First-principles data

At the r²SCAN level, interstitial hydrogen in amorphous indium gallium oxide (In:Ga = 1:2) (charge +1, as a hydroxyl whose O is bonded to Ga at 1.86 Å, Ga at 1.88 Å, with the next O 1.68 Å from H) (remark: a learned potential made the glass; this method's wavenumbers just missed their lab check) shows a harmonic wavenumber of the O–H stretching mode of 3120 1/cm, a length of the O–H bond of 0.994 angstrom and a Bader charge on H of 0.66 e.
At the r²SCAN level, H_i in low-density a-InGaZnO4 (ρ = 5.24 g/cm³) (charge -1, as a hydroxyl whose O is bonded to Ga at 1.89 Å, In at 2.31 Å, with the next O 2.34 Å from H) (remark: a learned potential made the glass; this method's wavenumbers just missed their lab check) shows a harmonic wavenumber of the O–H stretching mode of 3597 1/cm, a length of the O–H bond of 0.975 angstrom and a Bader charge on H of 0.63 e.
At the r²SCAN level, hydrogen interstitial (H_i) in a-In-Ga-Zn-O with In:Ga:Zn = 1:2:1 (charge -1, as a hydroxyl whose O is bonded to Ga at 1.89 Å, Ga at 1.99 Å, with the next O 2.12 Å from H) (remark: a learned potential made the glass; this method's wavenumbers just missed their lab check) shows a harmonic wavenumber of the O–H stretching mode of 3479 1/cm, a length of the O–H bond of 0.980 angstrom and a Bader charge on H of 0.61 e.
At the r²SCAN level, interstitial H in amorphous In-Ga oxide (In:Ga = 1:1) (charge +1, as a hydroxyl whose O is bonded to In at 2.17 Å, In at 2.34 Å, In at 2.59 Å, with the next O 2.03 Å from H) (remark: a learned potential made the glass; this method's wavenumbers just missed their lab check) shows a harmonic wavenumber of the O–H stretching mode of 3479 1/cm, a length of the O–H bond of 0.980 angstrom and a Bader charge on H of 0.61 e.
At the r²SCAN level, hydrogen interstitial (H_i) in a-In-Ga-Zn-O with In:Ga:Zn = 5:1:6 (charge +1, as a hydroxyl whose O is bonded to Zn at 2.04 Å, Zn at 2.22 Å, In at 2.52 Å, with the next O 2.19 Å from H) (remark: a learned potential made the glass; this method's wavenumbers just missed their lab check) shows a harmonic wavenumber of the O–H stretching mode of 3668 1/cm, a length of the O–H bond of 0.970 angstrom and a Bader charge on H of 0.56 e.
According to r²SCAN, interstitial hydrogen in amorphous indium zinc oxide (In:Zn = 1:2) (charge +1, as a hydroxyl whose O is bonded to Zn at 1.99 Å, Zn at 2.13 Å, In at 2.29 Å, with the next O 1.83 Å from H) (remark: a learned potential made the glass; this method's wavenumbers just missed their lab check) has a harmonic wavenumber of the O–H stretching mode of 3274 1/cm, a length of the O–H bond of 0.989 angstrom and a Bader charge on H of 0.62 e.
According to r²SCAN, hydrogen interstitial (H_i) in a-In-Ga-Zn-O with In:Ga:Zn = 2:3:1 (charge +1, as a hydroxyl whose O is bonded to Ga at 1.91 Å, In at 2.26 Å, Zn at 2.44 Å, with the next O 1.8 Å from H) (remark: a learned potential made the glass; this method's wavenumbers just missed their lab check) has a harmonic wavenumber of the O–H stretching mode of 3366 1/cm, a length of the O–H bond of 0.982 angstrom and a Bader charge on H of 0.61 e.
According to r²SCAN, hydrogen interstitial (H_i) in a-In-Ga-Zn-O with In:Ga:Zn = 10:1:1 (charge +1, as a hydroxyl whose O is bonded to In at 2.16 Å, In at 2.33 Å, In at 2.59 Å, with the next O 1.73 Å from H) (remark: a learned potential made the glass; this method's wavenumbers just missed their lab check) has a harmonic wavenumber of the O–H stretching mode of 3133 1/cm, a length of the O–H bond of 0.996 angstrom and a Bader charge on H of 0.61 e.
According to r²SCAN, hydrogen interstitial (H_i) in a-In-Ga-Zn-O with In:Ga:Zn = 3:2:1 (charge -1, as a hydroxyl whose O is bonded to In at 2.17 Å, In at 2.19 Å, In at 2.34 Å, with the next O 1.71 Å from H) (remark: a learned potential made the glass; this method's wavenumbers just missed their lab check) has a harmonic wavenumber of the O–H stretching mode of 3143 1/cm, a length of the O–H bond of 0.992 angstrom and a Bader charge on H of 0.60 e.
According to r²SCAN, H_i in amorphous In2O3 (charge +1, as a hydroxyl whose O is bonded to In at 2.17 Å, In at 2.21 Å, In at 2.38 Å, with the next O 2.35 Å from H) (remark: a learned potential made the glass; this method's wavenumbers just missed their lab check) has a harmonic wavenumber of the O–H stretching mode of 3681 1/cm, a length of the O–H bond of 0.971 angstrom and a Bader charge on H of 0.60 e.
According to r²SCAN, interstitial hydrogen in amorphous gallium zinc oxide (Ga:Zn = 1:1) (charge -1, as a hydroxyl whose O is bonded to Zn at 2.00 Å, Zn at 2.03 Å, Zn at 2.04 Å, with the next O 1.58 Å from H) (remark: a learned potential made the glass; this method's wavenumbers just missed their lab check) has a harmonic wavenumber of the O–H stretching mode of 3094 1/cm, a length of the O–H bond of 0.996 angstrom and a Bader charge on H of 0.62 e.
At the r²SCAN level, interstitial H in amorphous In-Ga oxide (In:Ga = 2:1) (charge +1, as a hydroxyl whose O is bonded to In at 2.17 Å, In at 2.20 Å, In at 2.44 Å, with the next O 1.54 Å from H) (remark: a learned potential made the glass; this method's wavenumbers just missed their lab check) shows a harmonic wavenumber of the O–H stretching mode of 2653 1/cm, a length of the O–H bond of 1.020 angstrom and a Bader charge on H of 0.63 e.
At the r²SCAN level, interstitial hydrogen in amorphous indium gallium oxide (In:Ga = 1:5) (charge +1, as a hydroxyl whose O is bonded to Ga at 1.87 Å, Ga at 1.99 Å, with the next O 2.34 Å from H) (remark: a learned potential made the glass; this method's wavenumbers just missed their lab check) shows a harmonic wavenumber of the O–H stretching mode of 3696 1/cm, a length of the O–H bond of 0.969 angstrom and a Bader charge on H of 0.62 e.
According to r²SCAN, interstitial H in amorphous Ga-Zn oxide (Ga:Zn = 1:2) (charge -1, as a hydroxyl whose O is bonded to Zn at 2.00 Å, Zn at 2.03 Å, Zn at 2.05 Å, with the next O 1.71 Å from H) (remark: a learned potential made the glass; this method's wavenumbers just missed their lab check) has a harmonic wavenumber of the O–H stretching mode of 3049 1/cm, a length of the O–H bond of 0.998 angstrom and a Bader charge on H of 0.62 e.
According to r²SCAN, interstitial hydrogen in amorphous indium tungsten oxide (In:W = 14:1) (charge +1, as a hydroxyl whose O is bonded to In at 2.23 Å, In at 2.23 Å, In at 2.37 Å, with the next O 1.62 Å from H) (remark: a learned potential made the glass; this method's wavenumbers just missed their lab check) has a harmonic wavenumber of the O–H stretching mode of 3036 1/cm, a length of the O–H bond of 0.997 angstrom and a Bader charge on H of 0.61 e.
According to r²SCAN, hydrogen interstitial (H_i) in a-In-Ga-Zn-O with In:Ga:Zn = 3:1:1 (charge -1, as a hydroxyl whose O is bonded to Zn at 2.05 Å, In at 2.21 Å, In at 2.50 Å, with the next O 1.76 Å from H) (remark: a learned potential made the glass; this method's wavenumbers just missed their lab check) has a harmonic wavenumber of the O–H stretching mode of 3421 1/cm, a length of the O–H bond of 0.979 angstrom and a Bader charge on H of 0.62 e.